Simulation summary

CsSi13P3 [Pmmn, no. 59] by DFT-HSE06 → calculated band gap 0.9 eV
YBiO4 [P2/c, no. 13] by DFT-HSE06 → calculated band gap 2.1 eV
Ag5Al3Se6I2 [I-43m] by DFT-HSE06 → calculated band gap 2.0 eV
BaCaSi [P4/nmm, no. 129] by DFT-r2SCAN → calculated band gap 0.2 eV
ordered inverse spinel Mg2MnO4 by r2SCANh → calculated band gap 4.0 eV
Ba2CuWO6 [I4/mmm, no. 139] by DFT-HSE06 → calculated band gap 3.7 eV
ZnAl2GeN4 [I-4] by DFT-HSE06 → calculated band gap 4.1 eV
KNaIn2S4 [R-3m, no. 166] by DFT-HSE06 → calculated band gap 3.0 eV